With r2SCAN, we obtain for the (10$\bar{1}$0) surface plane of NiGe (space group No. 191) (5.7 Å film) a γ$_{surf}$ of 1.48 J/m².